The (010) surface of CsHg2GaSe4 (I222) (12.4 Å film) was studied in MS0, where its E_vac − E_VBM equals 5.8 eV. Within WC, Fe2Co3PtNi2 (Cmmm) is found to have a N(E) within ~0.4 eV of E_F of 0.922 states/eV per atom, a near-E_F spin polarization of -46.15 % and a maximum atom-resolved spin moment of 2.797 Bohr magnetons. The (110) surface of HgSnBi2 (Fm-3m) (5.4 Å film) was studied in r2SCAN meta-GGA, where its surface energy σ equals 0.1 J/m2. Within DFT (PBEsol), Sr2Mg4Sn3Bi (P-4m2) is found to have a N(E) within ~0.4 eV of E_F of 0.184 states/eV per atom. Pt3Al (I4/mcm) was studied in HLE17, where its N(E) within ~0.4 eV of E_F equals 0.532 states/eV per atom. Within r2SCAN meta-GGA, a neutral Ta-on-Hf antisite (site 6 of 7) in Hf7TaC6N2 (Cm) (48-atom cell, from the pure elements) is found to have a formation energy of 0.8 eV. Within PET-OMat-S (machine-learned potential), Hf2CoNi6 (C2/m) is found to have a K_0 of 189 GPa. Pt6NiZn2 (Fmmm) was studied in r2SCAN meta-GGA, where its K_0 equals 232 GPa. Ta2NbW2Mo4 (C2/m) was studied in PET-OMat-S (machine-learned potential), where its K_0 equals 240 GPa. Within HISS, the (100) face of B11 TiAu (9.9 Å film) is found to have a theoretical band-gap energy of 0.0 eV. The (100) face of MgHgZnS3 (Imm2) (7.9 Å film) was studied in r2SCAN meta-GGA, where its electron affinity (EA) equals 4.1 eV. Rb2MnI6 (Fm-3m) was studied in HSE06 hybrid DFT, where its E_form equals -1.0 eV/atom. Within DFT (PBEsol), a neutral Fe vacancy in Fe3ZnC (Pm-3m) (35-atom cell, from the pure elements) is found to have a formation energy of 1.5 eV. A neutral Ni-on-Sc antisite in Heusler ScNi2Ga (32-atom cell) was studied in r2SCAN meta-GGA, where its average nearest-neighbor outward relaxation at the defect site equals -0.165 Å and its maximum host-atom displacement equals 0.165 Å. Within AM05, a Ba atom occupying a K lattice site in Cs5KBi2 (P-6m2) (1 in 4) (remark: doubtful: it includes the strain energy of another functional's geometry) is found to have an energy of substitution of -0.2 eV. A neutral Co-on-Zr antisite (14-fold site) in Zr6CoSn2 (P-62m) (27-atom cell) was studied in DFT (PBEsol), where its N(E) within ~0.4 eV of E_F equals 1.010 states/eV per atom, its near-E_F spin polarization equals -3.75 %, its total spin moment per cell equals 1.562 Bohr magnetons and its maximum atom-resolved spin moment equals 1.570 Bohr magnetons.